DFT results

crystal, symmetry, functional, net magnetic moment [μB/atom]
Rb2CuCrS4, Fddd, r²SCAN+rVV10, 0.12